With one-shot HSE06 on r2SCAN+rVV10 orbitals and geometries, we obtain for a freestanding ZrO2 thin film with (111) surfaces and 5 cation layers derived from the cubic P-43m structure (at -1.5% biaxial strain, bare, held to its symmetry) (remark: not checked against measurements) a bulk energy difference ΔE (equally strained parent crystal minus unstrained monoclinic P21/c) of 135.5 meV per cation.